Computed values

Task: estimate the a collision-limit estimate on ωB97M(2)//PBE0-D3(BJ) result for the gas-phase reaction AlMe2(OiPr) → AlMe(OiPr) + Me (remark: not checked against measurements).
Answer: upper-limit estimate of log10(k_∞ / s⁻¹) at T = 200 °C -20.7, upper-limit estimate of log10(k_∞ / s⁻¹) at T = 300 °C -13.9 and upper-limit estimate of log10(k_∞ / s⁻¹) at T = 400 °C -9.1

Task: estimate the a collision-limit estimate on r2SCAN-D4//PBE0-D3(BJ) result for the gas-phase reaction SiH3Cl → SiH3 + Cl (remark: not checked against measurements).
Answer: upper-limit estimate of log10(k_∞ / s⁻¹) at T = 200 °C -32.0, upper-limit estimate of log10(k_∞ / s⁻¹) at T = 300 °C -23.5 and upper-limit estimate of log10(k_∞ / s⁻¹) at T = 400 °C -17.5

Q: What does a collision-limit estimate on PBE0-D3(BJ) give for the gas-phase reaction [InH2Cl]2 → 2 InH2Cl (remark: not checked against measurements)?
A: The upper-limit estimate of log10(k_∞ / s⁻¹) at T = 200 °C is 3.8, the upper-limit estimate of log10(k_∞ / s⁻¹) at T = 300 °C is 6.3 and the upper-limit estimate of log10(k_∞ / s⁻¹) at T = 400 °C is 8.0.

Q: What does a collision-limit estimate on PBE0-D3(BJ) give for the gas-phase reaction BMe2(OAc) → BMe2 + OAc (remark: not checked against measurements)?
A: The upper-limit estimate of log10(k_∞ / s⁻¹) at T = 200 °C is -38.3, the upper-limit estimate of log10(k_∞ / s⁻¹) at T = 300 °C is -28.0 and the upper-limit estimate of log10(k_∞ / s⁻¹) at T = 400 °C is -20.8.

Task: estimate the a collision-limit estimate on r2SCAN-D4//PBE0-D3(BJ) result for the gas-phase reaction IrCp(CO)(OH2) → IrCp(OH2) + CO (remark: not checked against measurements).
Answer: upper-limit estimate of log10(k_∞ / s⁻¹) at T = 200 °C -14.2, upper-limit estimate of log10(k_∞ / s⁻¹) at T = 300 °C -8.4 and upper-limit estimate of log10(k_∞ / s⁻¹) at T = 400 °C -4.4

Task: estimate the a collision-limit estimate on ωB97M-V//PBE0-D3(BJ) result for the gas-phase reaction [Hf(OH)4]2 → 2 Hf(OH)4 (remark: not checked against measurements).
Answer: upper-limit estimate of log10(k_∞ / s⁻¹) at T = 200 °C 5.2, upper-limit estimate of log10(k_∞ / s⁻¹) at T = 300 °C 8.0 and upper-limit estimate of log10(k_∞ / s⁻¹) at T = 400 °C 10.0

Q: What does a collision-limit estimate on ωB97M-V//PBE0-D3(BJ) give for the gas-phase reaction SbCl3(PMe3) → SbCl3 + PMe3 (remark: not checked against measurements)?
A: The upper-limit estimate of log10(k_∞ / s⁻¹) at T = 200 °C is 12.9.

Task: estimate the a collision-limit estimate on CCSD(T)//PBE0-D3(BJ) result for the gas-phase reaction LaCp2(OH) → LaCp2 + OH (remark: not checked against measurements; a large T1 diagnostic).
Answer: upper-limit estimate of log10(k_∞ / s⁻¹) at T = 200 °C -41.3, upper-limit estimate of log10(k_∞ / s⁻¹) at T = 300 °C -31.2 and upper-limit estimate of log10(k_∞ / s⁻¹) at T = 400 °C -24.2

Q: What does a collision-limit estimate on ωB97M(2)//PBE0-D3(BJ) give for the gas-phase reaction [TiF4]2 → 2 TiF4 (remark: not checked against measurements; at the collision or kT/h limit)?
A: The upper-limit estimate of log10(k_∞ / s⁻¹) at T = 200 °C is 13.0 and the upper-limit estimate of log10(k_∞ / s⁻¹) at T = 300 °C is 13.1.

Task: estimate the a collision-limit estimate on CCSD(T)//PBE0-D3(BJ) result for the gas-phase reaction AlH2(NCO) → AlH2 + NCO (remark: not checked against measurements).
Answer: upper-limit estimate of log10(k_∞ / s⁻¹) at T = 200 °C -39.2, upper-limit estimate of log10(k_∞ / s⁻¹) at T = 300 °C -29.2 and upper-limit estimate of log10(k_∞ / s⁻¹) at T = 400 °C -22.1

Q: What does a collision-limit estimate on PBE0-D3(BJ) give for the gas-phase reaction SnH2(PH3) → SnH2 + PH3 (remark: not checked against measurements)?
A: The upper-limit estimate of log10(k_∞ / s⁻¹) at T = 200 °C is 8.2, the upper-limit estimate of log10(k_∞ / s⁻¹) at T = 300 °C is 9.6 and the upper-limit estimate of log10(k_∞ / s⁻¹) at T = 400 °C is 10.5.

Task: estimate the a collision-limit estimate on ωB97M-V//PBE0-D3(BJ) result for the gas-phase reaction SF6 → SF5 + F (remark: not checked against measurements).
Answer: upper-limit estimate of log10(k_∞ / s⁻¹) at T = 200 °C -28.0, upper-limit estimate of log10(k_∞ / s⁻¹) at T = 300 °C -19.8 and upper-limit estimate of log10(k_∞ / s⁻¹) at T = 400 °C -14.0

Task: estimate the a collision-limit estimate on r2SCAN-D4//PBE0-D3(BJ) result for the gas-phase reaction Ta(NEt)Cl3 → Ta(NEt)Cl2 + Cl (remark: not checked against measurements).
Answer: upper-limit estimate of log10(k_∞ / s⁻¹) at T = 200 °C -35.5, upper-limit estimate of log10(k_∞ / s⁻¹) at T = 300 °C -26.3 and upper-limit estimate of log10(k_∞ / s⁻¹) at T = 400 °C -19.9

Q: What does a collision-limit estimate on PBE0-D3(BJ) give for the gas-phase reaction GaH2(NEt2) → GaH(NEt2) + H (remark: not checked against measurements)?
A: The upper-limit estimate of log10(k_∞ / s⁻¹) at T = 200 °C is -19.2, the upper-limit estimate of log10(k_∞ / s⁻¹) at T = 300 °C is -12.9 and the upper-limit estimate of log10(k_∞ / s⁻¹) at T = 400 °C is -8.4.

Task: estimate the a collision-limit estimate on r2SCAN-D4//PBE0-D3(BJ) result for the gas-phase reaction POCl3 → PCl3 + O (remark: not checked against measurements).
Answer: upper-limit estimate of log10(k_∞ / s⁻¹) at T = 200 °C -39.8, upper-limit estimate of log10(k_∞ / s⁻¹) at T = 300 °C -29.8 and upper-limit estimate of log10(k_∞ / s⁻¹) at T = 400 °C -22.7

Q: What does a collision-limit estimate on PBE0-D3(BJ) give for the gas-phase reaction B(NMe2)(OH)2 → B(NMe2)(OH) + OH (remark: not checked against measurements)?
A: The upper-limit estimate of log10(k_∞ / s⁻¹) at T = 200 °C is -45.3, the upper-limit estimate of log10(k_∞ / s⁻¹) at T = 300 °C is -34.1 and the upper-limit estimate of log10(k_∞ / s⁻¹) at T = 400 °C is -26.3.

Q: What does a collision-limit estimate on r2SCAN-D4//PBE0-D3(BJ) give for the gas-phase reaction ZnCl2(SMe2) → ZnCl2 + Me2S (remark: not checked against measurements)?
A: The upper-limit estimate of log10(k_∞ / s⁻¹) at T = 200 °C is 7.9, the upper-limit estimate of log10(k_∞ / s⁻¹) at T = 300 °C is 9.4 and the upper-limit estimate of log10(k_∞ / s⁻¹) at T = 400 °C is 10.5.

Q: What does a collision-limit estimate on CCSD(T)//PBE0-D3(BJ) give for the gas-phase reaction SnCl3(NEtMe) → SnCl3 + NEtMe (remark: not checked against measurements)?
A: The upper-limit estimate of log10(k_∞ / s⁻¹) at T = 200 °C is -8.6, the upper-limit estimate of log10(k_∞ / s⁻¹) at T = 300 °C is -3.6 and the upper-limit estimate of log10(k_∞ / s⁻¹) at T = 400 °C is -0.2.

Q: What does a collision-limit estimate on ωB97M-V//PBE0-D3(BJ) give for the gas-phase reaction P(nPr)Cl2 → PCl2 + nPr (remark: not checked against measurements)?
A: The upper-limit estimate of log10(k_∞ / s⁻¹) at T = 200 °C is -12.3, the upper-limit estimate of log10(k_∞ / s⁻¹) at T = 300 °C is -6.7 and the upper-limit estimate of log10(k_∞ / s⁻¹) at T = 400 °C is -2.8.

Q: What does a collision-limit estimate on PBE0-D3(BJ) give for the gas-phase reaction WOCl4(NH2Me) → WOCl4 + MeNH2 (remark: not checked against measurements)?
A: The upper-limit estimate of log10(k_∞ / s⁻¹) at T = 200 °C is 7.0, the upper-limit estimate of log10(k_∞ / s⁻¹) at T = 300 °C is 8.9 and the upper-limit estimate of log10(k_∞ / s⁻¹) at T = 400 °C is 10.2.

Task: estimate the a collision-limit estimate on PBE0-D3(BJ) result for the gas-phase reaction Zr(NEt2)(OMe)3 → Zr(OMe)3 + NEt2 (remark: not checked against measurements).
Answer: upper-limit estimate of log10(k_∞ / s⁻¹) at T = 200 °C -17.1, upper-limit estimate of log10(k_∞ / s⁻¹) at T = 300 °C -10.6 and upper-limit estimate of log10(k_∞ / s⁻¹) at T = 400 °C -6.0

Task: estimate the a collision-limit estimate on CCSD(T)//PBE0-D3(BJ) result for the gas-phase reaction RhCp(CO)(N2) → RhCp(CO) + N2 (remark: not checked against measurements; a ground state's spin is unsure).
Answer: upper-limit estimate of log10(k_∞ / s⁻¹) at T = 200 °C 6.0, upper-limit estimate of log10(k_∞ / s⁻¹) at T = 300 °C 8.1 and upper-limit estimate of log10(k_∞ / s⁻¹) at T = 400 °C 9.5

Task: estimate the a collision-limit estimate on r2SCAN-D4//PBE0-D3(BJ) result for the gas-phase reaction PtCp2 → PtCp + Cp (remark: not checked against measurements).
Answer: upper-limit estimate of log10(k_∞ / s⁻¹) at T = 200 °C -13.5, upper-limit estimate of log10(k_∞ / s⁻¹) at T = 300 °C -7.5 and upper-limit estimate of log10(k_∞ / s⁻¹) at T = 400 °C -3.3

Q: What does a collision-limit estimate on ωB97M(2)//PBE0-D3(BJ) give for the gas-phase reaction Ru(dmae)3 → Ru(dmae)2 + dmae (dmae: 2-dimethylaminoethoxo) (remark: not checked against measurements; a ground state's spin is unsure)?
A: The upper-limit estimate of log10(k_∞ / s⁻¹) at T = 200 °C is -10.0, the upper-limit estimate of log10(k_∞ / s⁻¹) at T = 300 °C is -4.4 and the upper-limit estimate of log10(k_∞ / s⁻¹) at T = 400 °C is -0.5.

Task: estimate the a collision-limit estimate on r2SCAN-D4//PBE0-D3(BJ) result for the gas-phase reaction SbCl2I → SbCl2 + I (remark: not checked against measurements).
Answer: upper-limit estimate of log10(k_∞ / s⁻¹) at T = 200 °C -6.9, upper-limit estimate of log10(k_∞ / s⁻¹) at T = 300 °C -2.9 and upper-limit estimate of log10(k_∞ / s⁻¹) at T = 400 °C 0.0

Q: What does a collision-limit estimate on r2SCAN-D4//PBE0-D3(BJ) give for the gas-phase reaction AlCpCl2 → AlCl2 + Cp (remark: not checked against measurements)?
A: The upper-limit estimate of log10(k_∞ / s⁻¹) at T = 200 °C is -15.6, the upper-limit estimate of log10(k_∞ / s⁻¹) at T = 300 °C is -9.5 and the upper-limit estimate of log10(k_∞ / s⁻¹) at T = 400 °C is -5.3.

Task: estimate the a collision-limit estimate on PBE0-D3(BJ) result for the gas-phase reaction GeF3(OH) → GeF3 + OH (remark: not checked against measurements).
Answer: upper-limit estimate of log10(k_∞ / s⁻¹) at T = 200 °C -28.3, upper-limit estimate of log10(k_∞ / s⁻¹) at T = 300 °C -20.3 and upper-limit estimate of log10(k_∞ / s⁻¹) at T = 400 °C -14.7

Q: What does a collision-limit estimate on PBE0-D3(BJ) give for the gas-phase reaction SiH2(NHtBu)2 → SiH(NHtBu)2 + H (remark: not checked against measurements)?
A: The upper-limit estimate of log10(k_∞ / s⁻¹) at T = 200 °C is -23.8, the upper-limit estimate of log10(k_∞ / s⁻¹) at T = 300 °C is -16.7 and the upper-limit estimate of log10(k_∞ / s⁻¹) at T = 400 °C is -11.7.

Task: estimate the a collision-limit estimate on ωB97M(2)//PBE0-D3(BJ) result for the gas-phase reaction MoMeCl5 → MoCl5 + Me (remark: not checked against measurements).
Answer: upper-limit estimate of log10(k_∞ / s⁻¹) at T = 200 °C 11.5 and upper-limit estimate of log10(k_∞ / s⁻¹) at T = 300 °C 12.6

Q: What does a collision-limit estimate on ωB97M(2)//PBE0-D3(BJ) give for the gas-phase reaction YCp2(iBu) → YCp2 + iBu (remark: not checked against measurements)?
A: The upper-limit estimate of log10(k_∞ / s⁻¹) at T = 200 °C is -10.4, the upper-limit estimate of log10(k_∞ / s⁻¹) at T = 300 °C is -4.9 and the upper-limit estimate of log10(k_∞ / s⁻¹) at T = 400 °C is -1.0.

Q: What does a collision-limit estimate on ωB97M-V//PBE0-D3(BJ) give for the gas-phase reaction SnCl2(AsH3) → SnCl2 + AsH3 (remark: not checked against measurements; at the collision or kT/h limit)?
A: The upper-limit estimate of log10(k_∞ / s⁻¹) at T = 300 °C is 13.1.

Task: estimate the a collision-limit estimate on ωB97M(2)//PBE0-D3(BJ) result for the gas-phase reaction Si(NMe2)3(OMe) → Si(NMe2)3 + OMe (remark: not checked against measurements).
Answer: upper-limit estimate of log10(k_∞ / s⁻¹) at T = 200 °C -36.3, upper-limit estimate of log10(k_∞ / s⁻¹) at T = 300 °C -26.5 and upper-limit estimate of log10(k_∞ / s⁻¹) at T = 400 °C -19.7